Calculated properties

| compound | case | theory | remark | product-state Ge-F distance, shorter of the two newly formed bonds [Å] | length of the new Ge-F bond in the product, longer of two [Å] |
|---|---|---|---|---|---|
| Ge(110) surface with each topmost Ge atom bonded to one H atom | etch step (*Ge)(*GeH)2GeF + F2(g) → (*Ge)(*GeH)GeF2 + *GeHF (F2 breaking the Ge-Ge chain bond), simulation cell of 1.36 nm² | r2SCAN+rVV10 | the molecule's second half may instead land elsewhere or escape | 1.76 | 1.79 |